{"formula": "AgGa7", "sg": "Fm-3m, #225", "case": "H_i^{×} defect, 32-atom supercell, Ag-rich conditions", "xc": "DFT-HSE06", "remark": "doubtful: it includes the strain energy of another functional's geometry", "formation enthalpy [eV]": 0.88}